PdNiGeSi [Pmn21], (0 1 0) facet, 17.1-Å-thick slab by DFT-PBE → work function 4.71 eV
CoNiSi4 [R-3m], (11-20) facet, 7.5-Å-thick slab by DFT-PBEsol → work function 5.04 eV
Li3FeCo2O6 [C2/m], neutral O vacancy defect (next to 2 Co, 1 Fe and 3 Li), 36-site supercell by DFT-PBEsol → mean outward shift of the defect site's first shell of neighbours 0.022 Å, largest shift of a host atom 0.126 Å
HfVNiSi2 [I-4m2], (1 0 0) facet, 3.7-Å-thick slab by DFT-PBE → work function 3.98 eV
Ga2TeSe [R3m], ultrathin sheet, 2L by r2SCAN+D3(BJ) (remark: doubtful) → electron affinity 3.65 eV
α-LiAlO2 [R-3m], (11-20) facet, 7.0-Å-thick slab by HSE06@PBE → ionization potential 6.95 eV
Ca4In2N [I41/amd], neutral interstitial C atom, 28-site supercell by DFT-PBEsol → density of states within about 0.4 eV of the Fermi level 0.374 states/eV per atom
Cd2ZnS2Se [I-4m2], (1 0 0) facet, 8.1-Å-thick slab by PBE0@PBE → calculated smallest direct gap 3.194 eV
MgNiCr2O8 [C2/m] by DFT-PBEsol → volume 11.5 Å³ per atom
PtCu3 [Pm-3m] by DFT (LDA) → density of states within about 0.4 eV of the Fermi level 0.404 states/eV per atom
HfSnO4 [I41/amd] by DFT-PBE → density 7.490 g/cm³, mean distance to the nearest neighbour 1.984 Å, lattice constant a 6.828 Å, lattice constant c 6.870 Å, mean distance from Sn to its 4 nearest neighbours 1.956 Å
RbNiCl3 [P63/mmc] by r2SCAN+rVV10 → bulk modulus 25 GPa
alpha-GeTe [R3m], (11-20) surface, 4.2 Å film by DFT-PBEsol → electron affinity 3.95 eV [observed: GeTe (R3m): electron affinity 4.2 eV (2e+20 carriers per cm³, from Al-Al2O3-GeTe junction, tunnelling)]
KHS [P21/m], (1 1 0) facet, 9.5-Å-thick slab by DFT-PBEsol → electron affinity 1.41 eV
WO3 [Im-3], Mo at the W position, sublattice concentration 1/8 by DFT-PBE (remark: doubtful) → substitution energy 1.05 eV
TiMo2TaS8 [Pmm2], Cl at the S position (next to 1 Mo and 2 Ti), sublattice concentration 1/32 by r2SCAN+D3(BJ) → substitution energy -1.05 eV
HgCd2S2Se [P3m1], (11-20) facet, 8.4-Å-thick slab by DFT-HSE06 → electron affinity 4.15 eV
LiAl [R-3m], Sn at the Al position, +2% biaxial strain in the (111) plane, 1/16 doping by DFT-PBEsol → lattice constant a 4.558 Å, lattice constant c 11.01 Å, mean distance from the doped site to its 8 nearest neighbours 2.865 Å, change in volume per atom 0.811 %
InN [F-43m], (110) surface, 7.1 Å film by PET-MAD-S 1.6+D3(BJ) (machine-learned potential) → surface energy 1.68 J/m²
BaLaFe2O6 [Fm-3m] by HSEsol → net magnetic moment 0.90 μB per atom
HfTi2N3 [P2/m], neutral N vacancy (site 3 of 4), 24-atom cell by DFT-PBE → density of states within about 0.4 eV of the Fermi level 0.416 states/eV per atom
RhPt [P4/mmm], (101) surface, 6.8 Å film by MACE-MPA-0 (machine-learned potential) → surface energy 1.69 J/m²
Au3In, (100) surface slab, about 7 Å thick, with cadmium in place of the outermost gold by DFT-PBE → work function 4.05 eV
NbAlMo [P3m1], (11-20) facet, 11.3-Å-thick slab by revPBE → work function 4.01 eV